First-principles data

* added Mo atom in a-TiSi2O6, defect charge 0, energetically preferred site of each cell, arithmetic mean over cells: r2SCAN (remark: this method missed its lab check; a learned potential made the glass; charge or spin leaves the guest in some cells; an electronic state is unsure) d_min(Mo–X), X = any neighbouring atom 2.00 Å